Computed values

According to r2SCAN meta-GGA, SrMgAu2In2 (space group P-3m1) has a lowest optical phonon at the zone centre (negative if imaginary) of 43.58 cm⁻¹.

At the r2SCAN meta-GGA level, MgCu2SnTe4 (space group I-4) shows a lowest optical phonon at the zone centre (negative if imaginary) of 52.74 cm⁻¹, a mean lattice thermal conductivity at 300 K of 6.546 W/(m K), a lattice thermal conductivity across the c axis at 300 K of 6.567 W/(m K), a lattice thermal conductivity along the c axis at 300 K of 6.505 W/(m K) and a mean lattice thermal conductivity at 300 K with a single isotope of each element of 6.664 W/(m K).

At the vdW-DF2 level, PbRuTeO6 (space group P312) (external pressure of 5 GPa) shows a lowest optical phonon at the zone centre (negative if imaginary) of 93.50 cm⁻¹.

At the DFT (PBEsol) level, SrAu2PdGe (space group Imm2) shows a lowest optical phonon at the zone centre (negative if imaginary) of 60.03 cm⁻¹, an electron-phonon coupling constant λ of 0.398 and an electrons' mean free path at 300 K of 7.616 nm.